First-principles data

| crystal | symmetry | functional | result |
|---|---|---|---|
| Mo-Ni compound MoNi<sub>5</sub> | Cmmm | EAM (force field) | Voigt–Reuss–Hill shear modulus 53.93 GPa; VRH-averaged elastic modulus E 145.6 GPa; Poisson's ratio from the Hill-averaged bulk and shear moduli 0.350; polycrystalline longitudinal sound velocity 4.986 km/s; transverse sound velocity v<sub>t</sub> of the polycrystalline aggregate 2.396 km/s; Debye temperature from elastic wave velocities 355.6 K |
| Ni-Cu compound NiCu<sub>3</sub> | Pmmm | r2SCAN meta-GGA | B<sub>0</sub> 179 GPa |